Compound & Symmetry & Functional & Remark & Mixing enthalpy with respect to I4/mmm Cu8Ge and I4/mmm Ag8Ge [meV/atom] \\
\hline
Cu4Ag4Ge & #139 & DFT-LDA & doubtful: it includes the strain energy of another functional's geometry & 104.3 \\